Simulation summary

[r²SCAN] interstitial molecular N2 in amorphous indium zinc oxide (In:Zn = 2:1), defect charge 0, in molecular form as N2, without metal–nitrogen bonding (remark: a learned potential made the glass): N–N bond length = 1.092 angstrom, highest harmonic vibrational frequency of the defect atoms (host fixed) = 2401 cm-1, average partial charge of that nitrogen from Bader analysis = -0.06 e
[r²SCAN] interstitial N2 molecule in amorphous In-Ga-Zn oxide (In:Ga:Zn = 3:2:1), charge 0, as an N2 molecule, with N bonded to no metal, and N bonded to In at 2.49 Å (remark: a learned potential made the glass): N–N bond length = 1.100 angstrom, highest harmonic vibrational frequency of the defect atoms (host fixed) = 2317 cm-1, average partial charge of that nitrogen from Bader analysis = -0.07 e
[r²SCAN] interstitial molecular N2 in amorphous gallium zinc oxide (Ga:Zn = 5:1), defect charge 0, in molecular form as N2, without metal–nitrogen bonding (remark: a learned potential made the glass): N–N bond length = 1.094 angstrom, highest harmonic vibrational frequency of the defect atoms (host fixed) = 2387 cm-1, average partial charge of that nitrogen from Bader analysis = -0.04 e
[r²SCAN] interstitial N2 in low-density a-InGaZnO4 (5.53 g/cm³), defect charge 0, in molecular form as N2, without metal–nitrogen bonding (remark: a learned potential made the glass): N–N bond length = 1.096 angstrom, highest harmonic vibrational frequency of the defect atoms (host fixed) = 2365 cm-1, average partial charge of that nitrogen from Bader analysis = -0.04 e
[r²SCAN] an interstitial N2 molecule in amorphous In-Ga oxide (In:Ga = 3:1), charge 0, as an N2 molecule, with N bonded to no metal, and N bonded to no metal (remark: a learned potential made the glass): N–N bond length = 1.095 angstrom, highest harmonic vibrational frequency of the defect atoms (host fixed) = 2368 cm-1, average partial charge of that nitrogen from Bader analysis = -0.05 e
[r²SCAN] an interstitial N2 molecule in amorphous In-Ga-Zn oxide (In:Ga:Zn = 4:1:1), charge 0, as an N2 molecule, with N bonded to Zn at 2.42 Å, and N bonded to no metal (remark: a learned potential made the glass): N–N bond length = 1.096 angstrom, highest harmonic vibrational frequency of the defect atoms (host fixed) = 2363 cm-1, average partial charge of that nitrogen from Bader analysis = -0.05 e
[r²SCAN] interstitial molecular N2 in amorphous indium zinc oxide (In:Zn = 5:1), defect charge 0, in molecular form as N2, without metal–nitrogen bonding (remark: a learned potential made the glass): N–N bond length = 1.095 angstrom, highest harmonic vibrational frequency of the defect atoms (host fixed) = 2382 cm-1, average partial charge of that nitrogen from Bader analysis = -0.04 e
[r²SCAN] interstitial molecular N2 in amorphous indium gallium oxide (In:Ga = 1:1), defect charge 0, in molecular form as N2, without metal–nitrogen bonding (remark: a learned potential made the glass): N–N bond length = 1.093 angstrom, highest harmonic vibrational frequency of the defect atoms (host fixed) = 2391 cm-1, average partial charge of that nitrogen from Bader analysis = -0.05 e
[r²SCAN] an interstitial N2 molecule in amorphous In-Ga-Zn oxide (In:Ga:Zn = 1:2:1), charge 0, as an N2 molecule, with N bonded to no metal, and N bonded to In at 2.50 Å (remark: a learned potential made the glass): N–N bond length = 1.093 angstrom, highest harmonic vibrational frequency of the defect atoms (host fixed) = 2397 cm-1, average partial charge of that nitrogen from Bader analysis = -0.03 e
[r²SCAN] interstitial N2 molecule in amorphous In-Ga-Zn oxide (In:Ga:Zn = 1:4:1), defect charge 0, in molecular form as N2, without metal–nitrogen bonding (remark: a learned potential made the glass): N–N bond length = 1.094 angstrom, highest harmonic vibrational frequency of the defect atoms (host fixed) = 2391 cm-1, average partial charge of that nitrogen from Bader analysis = -0.04 e
[r²SCAN] interstitial N2 molecule in amorphous In-Ga-Zn oxide (In:Ga:Zn = 2:1:2), charge 0, as an N2 molecule, with N bonded to no metal, and N bonded to Zn at 2.41 Å (remark: a learned potential made the glass): N–N bond length = 1.097 angstrom, highest harmonic vibrational frequency of the defect atoms (host fixed) = 2353 cm-1, average partial charge of that nitrogen from Bader analysis = -0.06 e